| crystal | symmetry | method | computed E_g (direct) [eV] |
|---|---|---|---|
| MgSn3PbSe5 | Cm | HSE06 hybrid DFT | 0.785 |